First-principles data

Compound, Space group, System, Method, Calculated lowest direct band-gap energy E_dir [eV]
monoclinic NbOI2, "C2/m, #12", in the NbOBr2 lattice, HSE06+D3, 1.585